First-principles data

[TM] RuAsTe [P2₁, No. 4]: harmonic mean of the directional hole effective masses = 0.808 m_0